| compound | case | theory | remark | anharmonic wavenumber (Morse estimate) [cm-1] |
|---|---|---|---|---|
| β-Si3N4(0001) with 6.0 NH2/nm² and 6.0 NH/nm² | band of the N-H stretch of hydrogen-bonded NH bonded to two Si (the lower in wavenumber of 2 such; one mode per cell) at the reacting site after the step N-H* + SiMe3Cl → N-SiMe2Cl* + CH4, 1.5 nm² cell | r²SCAN+rVV10 | such values missed their lab check in r2SCAN+rVV10; the product may have lower forms; rough for a hydrogen-bonded group | 2943 |
| α-cristobalite SiO2(101) surface with 4.9 single silanol groups per nm² | band of the O-H stretch of weakly hydrogen-bonded OH bonded to Si (one mode per cell) at the reacting site before the step O-H* + RuCp2 → O-Ru(C5H5)* + CpH, 1.6 nm² cell | r²SCAN+rVV10 | such values missed their lab check in r2SCAN+rVV10; rough for a hydrogen-bonded group | 3500 |
| hydroxylated α-Al2O3(0001) (15.3 bridging OH/nm²) | band of the O-H stretch of hydrogen-bonded OH bonded to two Al (one mode per cell) at the reacting site after the step O-H* + SiMe2(NMe2)2 → O-SiMe2(NMe2)* + HNMe2, 1.4 nm² cell | r²SCAN+rVV10 | such values missed their lab check in r2SCAN+rVV10; the product may have lower forms; rough for a hydrogen-bonded group | 2854 |